First-principles data

Ni3Al (trinickel aluminide) (Cmmm, no. 65) / MS-B86bl (remark: doubtful: it includes the strain energy of another functional's geometry) / formation energy from the elements -0.4 eV atom⁻¹; vs measured: Ni3Al (L1_2, Pm-3m): formation enthalpy -36.6 kcal/mol
ordered In0.25Al0.75P0.75As0.25 (P3m1, no. 156) / mBEEF / formation energy from the elements -0.6 eV atom⁻¹
NaLi2AcSb2 (P-3m1) / PET-OMat-S (machine-learned potential) / formation energy from the elements -0.8 eV atom⁻¹
Cd5Cu (Pmmm) / WC (remark: doubtful: it includes the strain energy of another functional's geometry) / formation energy from the elements 0.0 eV atom⁻¹
Sc2BiSe (Pmmn) / r2SCAN meta-GGA / formation energy from the elements -1.3 eV atom⁻¹
Cu4CoTa (F-43m, no. 216) / WC (remark: doubtful: it includes the strain energy of another functional's geometry) / formation energy from the elements 0.1 eV atom⁻¹
NiLaSb2 (P4/nmm, no. 129) / MS2 (remark: doubtful: it includes the strain energy of another functional's geometry) / formation energy from the elements -0.8 eV atom⁻¹
trirutile iron tellurate / r2SCAN meta-GGA / formation energy from the elements -1.4 eV atom⁻¹